Simulation summary

## gaseous NiHBrCl2
PBE0-D3(BJ)//ωB97X-D3(BJ) results
remark: spin-contaminated; a species has a lower, rearranged form
energy of the triplet relative to the singlet: 1.1 kJ/mol

## gaseous Mo(N(CH3)2)3(NH2NH)
PW6B95-D3(BJ)//ωB97X-D3(BJ) results
energy of the triplet relative to the singlet: 29.8 kJ/mol